Formula	Functional	Remark	Result
interstitial H in amorphous In-Y oxide (In:Y = 5:1)	HSE06 (relaxed in HSE06)	a learned potential made the glass; not checked against measurements	σ_sites of the minimum single-hop proton hopping barrier to another O, q = +1 0.26 eV
F on O's site in amorphous In-Ga-Zn oxide (In:Ga:Zn = 1:3:6)	HISS	a learned potential made the glass; not checked against measurements; a lower hop is often missed; one hop doesn't show how mobile it is	spread (standard deviation) across sites of the lowest one-hop diffusion barrier of F, charge +1 0.63 eV
H interstitial in amorphous In-Hf-O (In:Hf = 5:1)	HSE06 hybrid DFT	a learned potential made the glass; not checked against measurements; only 7 of 18 sites gave a value; in r2SCAN it would probably ionise first at some sites; a larger cell would probably lower r2SCAN's barrier at some sites	standard deviation across sites of the minimum activation energy for a single hop of H from a metal to a hydroxyl, in the -1 charge state 0.28 eV
H interstitial in amorphous SnO2	r2SCAN meta-GGA	a learned potential made the glass; not checked against measurements; only 6 of 18 sites gave a value; in r2SCAN it would probably ionise first at some sites	site-to-site standard deviation of the lowest H hopping barrier, metal-to-metal hops, q = -1 0.77 eV
interstitial F in amorphous In-Ga oxide (In:Ga = 2:1)	HISS	a learned potential made the glass; not checked against measurements; a lower hop is often missed; one hop doesn't show how mobile it is	spread (standard deviation) across sites of the lowest one-hop diffusion barrier of F, charge -1 0.61 eV
interstitial F in amorphous In-Zn oxide (In:Zn = 2:1)	HSE06 hybrid DFT	a learned potential made the glass; not checked against measurements; a lower hop is often missed; one hop doesn't show how mobile it is	spread (standard deviation) across sites of the lowest one-hop diffusion barrier of F, charge -1 0.43 eV
O vacancy in amorphous In2O3 (in cells of 150 atoms)	HSE06 hybrid DFT	a learned potential made the glass; not checked against measurements	inter-site standard deviation of the lowest single-step vacancy migration energy, charge +2 0.32 eV
fluorine interstitial (F_i) in a-In-Ga-Zn-O with In:Ga:Zn = 3:2:1	HSE06 (relaxed in HSE06)	a learned potential made the glass; not checked against measurements; a lower hop is often missed; one hop doesn't show how mobile it is	spread (standard deviation) across sites of the lowest one-hop diffusion barrier of F, charge -1 0.33 eV
hydrogen interstitial (H_i) in a-In-Hf-Zn-O with In:Hf:Zn = 3:1:2	r2SCAN meta-GGA	a learned potential made the glass; not checked against measurements	σ_sites of the minimum single-hop proton hopping barrier to another O, q = +1 0.24 eV
an O vacancy in amorphous In-Ga-Sn oxide (In:Ga:Sn = 4:1:1)	DD-PBE0	a learned potential made the glass; not checked against measurements	inter-site standard deviation of the lowest single-step vacancy migration energy, charge +2 0.43 eV
O interstitial in amorphous In-Zn-O (In:Zn = 1:3)	DD-PBE0	a learned potential made the glass; not checked against measurements; it may sooner change its charge at most sites; a lower hop is often missed	standard deviation over sites of the lowest single-hop barrier (charge 0, the O-O bond passes to another pair of O) 0.24 eV
oxygen vacancy in amorphous Sn–Zn–O (Sn:Zn = 1:1)	DD-PBE0	a learned potential made the glass; not checked against measurements; in r2SCAN it would probably ionise first at most sites; a larger cell would probably lower r2SCAN's barrier at most sites	inter-site standard deviation of the lowest single-step vacancy migration energy, charge 0 0.57 eV